TASK gives a Si dangling bond (backed by three O) near the interface of SiO2 on Si(001) (model 4) (3.3 Å into the amorphous SiO2 from interface 1) (remark: one site in one model; its depth differs with its charge; the same calculation in HSE06 missed its lab check) an E(+1/0) − E_V, with E_V of Si of 0.48 eV.